{"compound": "clean AlAs(110)", "system": "neutral Sn atom on Al's site, 1.36 nm² cell", "method": "r²SCAN+rVV10", "average Sn–host bond length in the topmost atomic layer [Å]": 2.64, "average bond distance ⟨r⟩ to the surrounding host atoms for Sn in the second atomic plane [Å]": 2.62, "mean Sn–host bond distance with Sn in the 3rd atomic layer [Å]": 2.61, "⟨d(Sn–host)⟩, layer 4 [Å]": 2.60, "mean Sn-host bond distance (Sn in the 6th atomic layer) [Å]": 2.61}